Task: estimate the r2SCAN result for a freestanding 0.71-nm-thick (0001)-oriented thin film of hexagonal tungsten carbide in #187 (5 atomic layers, both faces W-terminated, with 6.8 F atoms/nm² adsorbed in an ordered layer on the top face, 300 K, current along [11-20], by projection on atomic spheres).
Answer: share of the ballistic conductance (on the adsorbed F) 1.2 %, share of the ballistic conductance (layer 1 from the top, W) 34.6 %, share of the ballistic conductance (layer 2 from the top, C) 1.2 %, share of the ballistic conductance (layer 3 from the top, W) 22.1 %, share of the ballistic conductance (layer 4 from the top, C) 3.5 % and share of the ballistic conductance (layer 5 from the top, W) 37.4 %

Task: estimate the HSE06 on r2SCAN geometries result for Bi_As substitutional defect at a 30° Shockley partial with As core in cubic gallium arsenide in #216 (Burgers vector 1/6⟨112⟩, line along ⟨110⟩, glide plane (111), core structure: glide set, with its core atoms paired along the line, one defect per 16.0 Å of line) (remark: the same calculation in r2SCAN missed its lab check in Si).
Answer: binding energy to the dislocation (positive if they attract, charge 0) 0.36 eV

Task: estimate the r2SCAN+rVV10 result for (CH3)3SiCl* on an otherwise adsorbate-free Ni(100) facet (coverage 1.04 per nm², intact) (remark: this method missed its lab check; at best metastable, as a reacted form is lower in r2SCAN+rVV10).
Answer: adsorption energy (negative if bound) -0.89 eV

Q: What does ωB97M-V/SMD//B3LYP-D4 give for Si-Si bond oxidation by H2O2 in water (silicon cluster model SiF3-SiH2OH) (3 further explicit waters, etchant at 1 mol/L, multistep oxidation) (remark: this method missed its lab check; the change with temperature is unreliable)?
A: The Gibbs energy barrier at 80 °C (largest rise from the reactants or any minimum reached first) is 62.3 kJ/mol and the log10 of the Eyring rate per bond in s⁻¹ (80 °C, 1 mol/L of etchant) is 3.7.